Computed values

| Crystal | Symmetry | System | Theory | Remark | Result |
|---|---|---|---|---|---|
| strontium copper selenide SrCu2Se2 | C2/c | - | DFT-PBEsol | - | lowest optical phonon at the zone centre (negative if imaginary) 40.03 cm⁻¹ |
| SnGe5SeTe5 | Cm | - | DFT-PBEsol | - | theoretical smallest direct gap 0.444 eV |
| Sc5SeP4 | R-3m | - | MACE-MPA-0 (machine-learned potential) | - | formation energy -1.57 eV/atom |
| magnesium mercury zinc sulfide Mg2HgZnS4 | I-42m | +1.5% shear strain between [100] and [001] | DFT-r2SCAN | - | mean electron effective mass 0.22 m_e |
| Nb6Sn2As | P-62m | on the lattice of Hf6Sn2As | r2SCAN+SOC | - | density of states within about 0.2 eV of the Fermi level 0.820 states/eV per atom |
| Co4NiCu intermetallic | P3m1 | - | DFT-r2SCAN | - | lattice constant a 2.470 Å; lattice constant c 12.29 Å; density 9.159 g/cm³; mean distance to the nearest neighbour 2.457 Å |
| palladium sulfide PdS5 | C2/m | - | DFT-PBEsol | - | density 3.884 g/cm³; mean distance to the nearest neighbour 2.177 Å; lattice constant a 7.677 Å; lattice constant b 3.408 Å; lattice constant c 8.760 Å; β of the conventional cell 95.64 ° |
| Nb3Mo2Cu intermetallic | P4/mmm | - | DFT-r2SCAN | - | bulk modulus 201 GPa |
| LiO2Cl | P4_2/ncm | - | BEEF-vdW | doubtful: it relaxed to a cell whose proportions differ from the given one's by over 8% | theoretical band gap 2.82 eV |
| Ni3PdPt4Pb4 | I4mm | -3% biaxial strain in the (100) plane | BLYP | - | density of states within about 0.4 eV of the Fermi level 0.729 states/eV per atom |
| Mn5Pd intermetallic | Pmmm | - | SevenNet-l3i5 (machine-learned potential) | - | formation energy 0.10 eV/atom |
| In2Ge2O7 (indium germanate) | P4_32_12 | - | DFT-r2SCAN | without LO-TO splitting | highest zone-center phonon frequency 913 cm-1 |
| MgCd6S7 | R3m | +1.5% biaxial strain in the (0001) plane | DFT-HSE06 | - | theoretical band gap 2.30 eV |
| Sr2Pt6Sn intermetallic | C2/m | - | DFT-r2SCAN | - | density 13.53 g/cm³; mean distance to the nearest neighbour 2.751 Å; lattice constant a 9.908 Å; lattice constant b 5.746 Å; lattice constant c 6.496 Å; β of the conventional cell 103.6 ° |
| Zn3Mg3Se2Te4 | P3m1 | - | DFT (LDA) | - | theoretical band gap 1.41 eV |
| CrV4CN4 | I4mm | - | SevenNet-l3i5 (machine-learned potential) | - | lowest optical phonon at the zone centre (negative if imaginary) -81.85 cm⁻¹ |